Within PBE0-D3(BJ), the gas-phase reaction VCp2 + H2O → VCp(OH) + CpH (remark: not checked against measurements; the saddle lies below the separated products; the barrier from the reactants' complex may be much higher) is found to have a Δ‡H (one step, 298 K, from separated reactants) of 102.5 kJ mol⁻¹ and an entropy change from separated reactants to the transition state of one step (298 K, 1 bar) of -118 J/(mol K).
Within r2SCAN, a single interstitial Ba atom in a-SiO2 (q = 0, average of the lowest-energy sites of the cells) (remark: not checked against measurements; a learned potential made the glass) is found to have an E_sol vs. bulk Ba of -0.90 eV and a solution energy with a gas-phase Ba atom as reference of -2.91 eV.